First-principles data

Sr4V4O11 (Pm) by DFT-r2SCAN -> ρ 5.18 g/cm^3, E_compound − E_competing phases 22 meV per atom, cohesion energy 5.95 eV atom⁻¹
CaMnTe2 (R-3m) by DFT-r2SCAN -> ρ 5.07 g/cm^3, E_compound − E_competing phases 87 meV per atom, cohesion energy 3.64 eV atom⁻¹
Sr16Cu8O23 (P-1) by r²SCAN+U -> total magnetic moment per atom 0.0 μB per atom
MgBeGe2As4 (I-4), temperature: 300 by DFT-HSE06 -> lattice thermal conductivity (LTC) along the highest-LTC direction, HSE06-BTE, 300 K 25.89 W/(m K), direction-averaged LTC in the isotopically pure limit at 300 K (phonon BTE at the HSE06 level) 26.24 W/(m K), relative contribution of four-phonon processes to the scattering of heat-carrying modes at 300 K, from the Boltzmann transport equation with HSE06 8.4 %, cutoff MFP giving half of the total lattice thermal conductivity at 300 K by the BTE with the HSE06 hybrid functional 433.4 nm, HSE06 lattice thermal conductivity in the a direction at 300 K from the phonon BTE 25.89 W/(m K), lattice contribution to the thermal conductivity along b at 300 K (Boltzmann transport, HSE06 hybrid functional) 25.89 W/(m K)
ScSCl (Pmmn) by r²SCAN+rVV10 -> total magnetic moment per atom 0.0 μB per atom
Cd8Se7S (F-43m) by DFT-HSE06 -> ρ 5.41 g/cm^3, E_compound − E_competing phases 4 meV per atom
Ge3Te4 (R-3m) by DFT-r2SCAN -> ρ 6.16 g/cm^3, E_compound − E_competing phases 49 meV per atom, cohesion energy 2.97 eV atom⁻¹, electronic density of states at the Fermi level N(EF) 0.62 per eV per atom
La2Sn2O7 (Fd-3m) by DFT-r2SCAN -> highest directional κL at 300 K (r2SCAN) 7.23 W/(m K)